Calculated properties

rev-vdW-DF2 run on clean 2×1-reconstructed Si(001) surface, band of the wag of SbH2 bonded to Si (one mode per cell) at the reacting site after the step SbH3(g) → SbH2* + H* (at the two atoms of one dimer (bare Si and bare Si)), 2.4 nm² surface cell (remark: not checked against measurements; the product may have lower forms) finished: IR intensity per cell from the dynamic dipole normal to the surface = 8.2 km/mol
GGA-PBEsol run on hydroxylated (101) face of α-cristobalite SiO2 with 4.9 OH nm⁻² present as single silanols, band of the Si-O stretch of OH bonded to Si (mixed with the motion of the slab's own bonds; the lower in wavenumber of 2 such; one mode per cell) at the reacting site before the step O-Hf(C5H5)(NMe2)2* → O-HfH(C5H5)(NMe2)* + MeN=CH2 (earlier: HfCp(NMe2)3 binds at O-H and loses NMe2 as HNMe2), 1.6 nm² surface cell (remark: not checked against measurements; rough, from few k-points) finished: in-plane IR intensity per cell (x + y) = 150 km/mol
rev-vdW-DF2 run on hydroxylated α-Al2O3(0001) surface with 15.3 bridging OH groups per nm², band of the bend of OH bonded to two Al (the highest in wavenumber of 3 such; 4 modes per cell) at the reacting site before the step O-H* + O-HfCl3* → (O)2HfCl2* + HCl (earlier: HfCl4 binds at O-H and loses Cl as HCl), 1.4 nm² surface cell (remark: not checked against measurements) finished: IR intensity per cell from the dynamic dipole normal to the surface = 56 km/mol
GGA-PBEsol run on β-Si3N4(0001) with 6.0 Si-H and 6.0 NH per nm², band of the N-H stretch of NH bonded to two Si (9 modes per cell), 1.5 nm² surface cell (remark: not checked against measurements; rough, from few k-points) finished: in-plane IR intensity per cell (x + y) = 30 km/mol
rev-vdW-DF2 run on hydroxylated (-111) surface of monoclinic HfO2 with 2.3 terminal OH/nm² and 2.3 bridging OH/nm², band of the bend of OH bonded to two Hf (mixed with the Hf-O stretch of OH bonded to two Hf; the 5th highest in wavenumber of 5 such; one mode per cell) at the reacting site after the step O-HfCl3* + H2O → O-HfCl2(OH)* + HCl (earlier: HfCl4 binds at O-H and loses Cl as HCl), 1.3 nm² surface cell (remark: not checked against measurements; the product may have lower forms) finished: IR intensity per cell from the dynamic dipole normal to the surface = 13 km/mol
r2SCAN+rVV10 run on otherwise H-covered Ge(110), band of the Ge-H stretch of GeH bonded to three Ge (one mode per cell) at the reacting site before the step AsH3(g) → AsH2* + H* (at two bonded surface atoms (bare Ge and bare Ge)), 1.4 nm² cell (remark: not checked against measurements; this method's intensities are noisy on Si and Ge, and weak ones by twofold or more) finished: IR intensity per cell from the dynamic dipole normal to the surface = 12 km/mol